Within r2SCAN+D3(BJ), 3R-WS2 (No. 160) (+2.4% axial strain along [1-100] at fixed cross-section) is found to have a mean nearest-neighbor separation of 2.408 Å, a d_min(W–first shell) of 2.408 Å and a maximum first-shell bond length around tungsten of 2.426 Å. Within PBEsol, ordered SnS0.4Se0.4Te0.2 (No. 160) (same cell size and shape as Pb5S2Se2Te) is found to have a mean nearest-neighbor separation of 2.919 Å and a mean distance d_avg of the 6 nearest atoms from the Sn site of 3.051 Å. Sn4MgSe5 (No. 12) (same cell size and shape as MgPb4Se5) was studied in HSE06, where its mean nearest-neighbor separation equals 2.841 Å and its mean distance d_avg of the 6 nearest atoms from the Sn site equals 3.074 Å. Within r2SCAN+rVV10, Pb2SrO2I2 (No. 12) ((001) plane strained biaxially by +3%, remaining dimensions unchanged) is found to have a mean nearest-neighbor separation of 2.561 Å, a d_min(I–first shell) of 3.260 Å and a maximum first-shell bond length around iodine of 3.260 Å. Within r2SCAN, Ba4SeS2Te (Pmmm) (+1.5% uniaxial strain along [001], other dimensions held) is found to have a mean nearest-neighbor separation of 3.305 Å, a d_min(S–first shell) of 3.321 Å and a maximum first-shell bond length around sulfur of 3.381 Å. Zn3Hf (No. 221) (same cell size and shape as NbZn3) was studied in PBEsol, where its mean nearest-neighbor separation equals 2.737 Å and its mean distance d_avg of the 12 nearest atoms from the Hf site equals 2.737 Å. B2PBi (No. 160) (same cell size and shape as B2PSb) was studied in r2SCAN, where its mean nearest-neighbor separation equals 2.010 Å and its mean distance d_avg of the 4 nearest atoms from the Bi site equals 2.237 Å. 1T-SnSe2 (under +4.5% shear between [11-20] and [1-100]) was studied in HSE06+D3, where its mean nearest-neighbor separation equals 2.667 Å, its d_min(Sn–first shell) equals 2.667 Å and its maximum first-shell bond length around tin equals 2.732 Å. ordered PbSbO2Br0.5Cl0.5 (No. 38) (+1.6% axial strain along [001] at fixed cross-section) was studied in r2SCAN, where its mean nearest-neighbor separation equals 2.412 Å, its d_min(Cl–first shell) equals 3.178 Å and its maximum first-shell bond length around chlorine equals 3.822 Å. Within r2SCAN, BaP3 (C2/m) (+3% biaxial strain in the (100) plane, other dimensions held) is found to have a mean nearest-neighbor separation of 2.477 Å, a d_min(P–first shell) of 2.195 Å and a maximum first-shell bond length around phosphorus of 2.253 Å. Mg2CdZnTe4 (Pmm2) (+3.38% shear strain between [010] and [100]) was studied in r2SCAN, where its mean nearest-neighbor separation equals 2.732 Å, its d_min(Te–first shell) equals 2.662 Å and its maximum first-shell bond length around tellurium equals 2.844 Å. Ir2Cu2Ni (R-3m) (on the lattice of Ir2Cu2Pd) was studied in r2SCAN, where its mean nearest-neighbor separation equals 2.608 Å and its mean distance d_avg of the 12 nearest atoms from the Ni site equals 2.624 Å. Within r2SCAN, Au2MgO4 (No. 88) (remark: doubtful: two programs disagree under PBEsol) is found to have a mean nearest-neighbor separation of 2.024 Å. Within r2SCAN, Zn3HfCd2 (No. 123) (same cell size and shape as Mg2HfZn3) is found to have a mean nearest-neighbor separation of 2.818 Å and a mean distance d_avg of the 14 nearest atoms from the Cd site of 3.008 Å. Within r2SCAN, ordered Sc0.5In0.5N (No. 141) ((001) plane strained biaxially by +1.5%, remaining dimensions unchanged) is found to have a mean nearest-neighbor separation of 2.259 Å, a d_min(Sc–first shell) of 2.235 Å and a maximum first-shell bond length around scandium of 2.337 Å. Mo3W5 (Cmmm) (on the lattice of Ta3W5) was studied in r2SCAN, where its mean nearest-neighbor separation equals 2.777 Å and its mean distance d_avg of the 8 nearest atoms from the Mo site equals 2.779 Å.